First-principles data

| formula | symmetry | case | functional | remark | result |
|---|---|---|---|---|---|
| NaMnAsO₄ | No. 82 | - | r2SCAN | - | computed bandgap 1.87 eV |
| Al₇P₃As₃Sb | No. 44 | - | PET-OMAD-S (machine-learned potential) | - | formation energy from the elements -0.42 eV/atom |
| CdAuF₅ | No. 2 | - | r2SCAN | - | softest optical mode frequency at q = 0 (negative if unstable) 54.81 cm⁻¹; direction-averaged optical dielectric constant 2.629; directionally averaged long-wavelength refractive index 1.621 |
| Co₄Al₃Si | No. 146 | +3.6% shear deformation between [11̄00] and [0001] | PET-OMat-S (machine-learned potential) | - | strain energy per atom 3.973 meV atom⁻¹; shear component of the stress tensor 3.000 GPa |
| Ba3Pd2P4 | C2/m | - | PET-OMat-S (machine-learned potential) | - | mean atomic volume 24.4 Å³ per atom |
| Ba₂Fe₂OSe₂Br₂ | No. 139 | - | r2SCAN | - | computed bandgap 0.00 eV |
| HfZrTi2Pd2 | I4/mmm | I4/mmm order with 80% unlike pairs | SevenNet-0 (machine-learned potential) | - | formation energy from the elements -0.47 eV/atom |
| Pb₅S₂SeTe₂ | No. 107 | - | PBEsol | - | mean atomic volume 29.8 Å³ per atom |
| KV₂Br₆ | No. 162 | FM | PBEsol | - | mean atomic volume 30.5 Å³ per atom |
| CaCoAuSi2 | I-4m2 | - | SevenNet-0 (machine-learned potential) | without LO-TO splitting | highest-frequency Γ mode without LO–TO splitting 363 cm⁻¹ |
| NbS | Fm-3m | - | MS-PBEl | - | average DOS within approximately ±0.2 eV of the Fermi level 0.898 states/eV per atom; average band velocity magnitude at EF 7.242 10⁵ m/s; relative energy E_rel vs. the NiAs-type polymorph 509.9 meV atom⁻¹ |
| C₂H₆Cl₅SeTa | No. 36 | - | SevenNet-0+D3(BJ) (machine-learned potential) | - | mean atomic volume 17.3 Å³ per atom |
| LiCdInTe₂Se | No. 1 | P1 ordered phase, 50% dissimilar pairs | PET-OMAD-S (machine-learned potential) | - | mean atomic volume 30.7 Å³ per atom |
| T′-phase lanthanum copper oxide | - | -0.8% (100) biaxial strain | PBEsol | - | average DOS within approximately ±0.2 eV of the Fermi level 0.133 states/eV per atom; strain energy per atom 1.311 meV atom⁻¹; mean biaxial stress (tension positive) -1.684 GPa |
| BaSn | P63/mmc | - | PBEsol | - | formation energy from the elements -0.51 eV/atom |
| AgSnAs | No. 5 | using the AuSnAs cell parameters | LDA | - | average DOS within approximately ±0.2 eV of the Fermi level 0.152 states/eV per atom |